DFT results

r²SCAN+U+rVV10 gives Zn$_2$FeOCl$_5$ in Amm2 a largest atomic moment of 3.75 μB, a magnetisation of 0.00 T and a lead of parallel spins over the best other order of -196 meV per magnetic atom. r²SCAN gives ordered PtSe$_{0.5}$S$_{0.5}$ in P$\bar{4}$m2 a net moment of 0.00 μB per atom.